Computed values

GGA-PBEsol predicts that CuNi3Zn4 (space group I4/mmm, #139) has a N(E) within ~0.2 eV of EF of 0.366 states/eV per atom. PET-OMAD-S+D3(BJ) (machine-learned potential) gives SnGeSiN4 (space group Pm, #6) (remark: without LO-TO splitting) a highest optical phonon frequency at Γ of 935 cm-1. PBE0 predicts that K4PbTe3 (space group I4/mcm, #140) (on the lattice of Tl4PbTe3) has a computed E_gap of 1.97 eV. LDA predicts that FeCo2Ni (space group C2/m, #12) (remark: doubtful: it includes the strain energy of another functional's geometry) has a ΔHf of 0.08 eV atom⁻¹. HSE06@PBE predicts that Sr2PtSO6 (space group I4/m, #87) has a computed direct gap Eg,dir of 3.164 eV. GGA-PBE predicts that CuAl4 (space group R-3m, #166) has a N(E) within ~0.2 eV of EF of 0.374 states/eV per atom. GGA-PBEsol gives InAlO2 (space group P6_3/mmc, #194) a computed E_gap of 0.00 eV. GGA-PBEsol predicts that Cs2Cu2Cl3Br3 (space group Cm, #8) (+1.6% uniaxial strain along [010], other dimensions held) has a largest single-site spin moment (m_max) of 0.466 μB. GGA-PBEsol gives NbTaC2 (space group P4/mmm, #123) a C13 of 151.1 GPa, a C33 of 704.5 GPa, a C44 of 170.6 GPa, a Hill-averaged Poisson ratio of 0.241, a polycrystalline longitudinal sound velocity of 7.375 km s⁻¹ and an isotropic aggregate VS of 4.310 km s⁻¹. r²SCAN predicts that ZnCuSi (space group P-62m, #189) has a N(E) within ~0.2 eV of EF of 0.378 states/eV per atom. HSE06@PBE gives an ultrathin sheet of ZrSSe (+0.8% biaxial strain in its plane) (remark: doubtful) a CBM depth below vacuum of 4.62 eV. GGA-PBE gives SrFe2SnO6 (space group P4/mmm, #123) a cell volume per atom of 11.3 Å3/atom. SevenNet-0 (machine-learned potential) gives BaAg2Se2 (space group I4/mmm, #139) (-1% biaxial strain in the (001) plane) a minimum optical phonon frequency ω_min at the Γ point (imaginary modes negative) of 42.39 cm-1. GW (G0W0 from LDA) predicts that cubic strontium titanium oxide (space group Pm-3m, #221) has a computed E_gap of 3.47 eV. When SrTiO3 (Pm-3m) is measured, the band gap is 3.25 eV (cubic perovskite). GGA-PBE predicts that Co2ZrSi6 (space group Immm, #71) (remark: doubtful: it includes the strain energy of another functional's geometry) has a ΔHf of -0.40 eV atom⁻¹. PET-MAD-S 1.6+D3(BJ) (machine-learned potential) gives beta-trisilicon tetranitride an E − E(I-43d) of -82.38 meV per atom. GGA-PBEsol predicts that RbC8 (space group P6/mmm) has a minimum optical phonon frequency ω_min at the Γ point (imaginary modes negative) of 57.21 cm-1. revPBE predicts that B2 nickel monoaluminide (space group Pm-3m, #221) (+0.75% biaxial strain in the (001) plane) has a computed E_gap of 0.00 eV. Experiment gives unstrained NiAl (CsCl structure, Pm-3m) a band gap of 0 eV (metallic, no gap). MACE-MPA-0+D3(BJ) (machine-learned potential) gives HfSeTe (space group P2/m) (+2.4% uniaxial strain along [100]) a minimum optical phonon frequency ω_min at the Γ point (imaginary modes negative) of 52.11 cm-1. GGA-PBEsol gives Cd6Se5Te (space group Cm, #8) (+1.6% biaxial strain in the (100) plane, other dimensions held) a computed direct gap Eg,dir of 0.479 eV. PET-OMat-S (machine-learned potential) predicts that rock-salt LaP (space group Fm-3m) (+1.2% biaxial strain in the (001) plane) has a minimum optical phonon frequency ω_min at the Γ point (imaginary modes negative) of 122.3 cm-1. WC predicts that TiPtS2Se2 (space group P-3m1, #164) (on the lattice of SnPtS2Se2) (remark: doubtful) has a N(E) within ~0.2 eV of EF of 0.223 states/eV per atom. GGA-PBEsol predicts that cubic BaSnO3 (space group Pm-3m) (+1% uniaxial strain along [111]) has a lattice constant a of 4.135 angstrom, a volumetric mass density of 7.140 g/cc, an avg. NN distance rNN of 2.236 angstrom, a shortest bond length from Ba to its first coordination sphere of 2.912 angstrom, a longest center-to-vertex distance in the Ba coordination polyhedron of 2.936 angstrom and a strain averaged over the two transverse directions of -0.236 %. In experiments on unstrained BaSnO3 (cubic perovskite, Pm-3m), a = 4.116 Å. In experiments on unstrained BaSnO3 (cubic, Pm-3m), the density is 7.23 g/cm³ (calculated from lattice constant). SCAN predicts that TiWAl2 (space group P3m1) has a N(E) within ~0.4 eV of EF of 0.804 states/eV per atom. MACE-MPA-0 (machine-learned potential) gives CdAlS2Cl (space group P2/m, #10) a cell volume per atom of 23.9 Å3/atom. PET-OMat-S (machine-learned potential) gives Ru2RhAl3 (space group Pmmm, #47) a ΔHf of -0.81 eV atom⁻¹. RPBE gives MgGeN2 (magnesium germanium nitride) (space group P2_1/c, #14) (-2% biaxial strain in the (010) plane) a cell volume per atom of 12.9 Å3/atom. GGA-PBEsol gives 4H-germanium (+3% biaxial strain in the (0001) plane) an out-of-plane strain ε⊥ for the (0001) orientation of -1.081 %. GGA-PBEsol gives tetragonal NaTaO3 (space group P4/mbm) a volumetric mass density of 7.012 g/cc, an avg. NN distance rNN of 2.086 angstrom, a lattice constant a of 5.491 angstrom, a unit-cell parameter c of 3.958 angstrom and a mean distance between the sodium site and the 4 closest atoms of 2.513 angstrom. When NaTaO3 (P4/mbm) is measured, a = 5.508, c = 3.882 Å (tetragonal perovskite, powder, sol-gel, 50 nm crystallites, X-ray diffraction). When NaTaO3 (perovskite type, Pnma) is measured, the density is 7.119 g/cm³ (X-ray cell volume). HSE06+D3(BJ) predicts that SiO2 (silicon dioxide) (space group I4_1/amd, #141) has a computed E_gap of 8.19 eV. In experiments on SiO2 (amorphous), the band gap is 8.9 eV (approximate). SevenNet-l3i5 (machine-learned potential) gives MoGeSi (space group P4/mmm, #123) (remark: without LO-TO splitting) a highest optical phonon frequency at Γ of 412 cm-1. GGA-PBEsol predicts that Cd2PI (space group R3m, #160) (+1.5% biaxial strain in the (0001) plane) has an out-of-plane strain ε⊥ for the (0001) orientation of -0.951 %.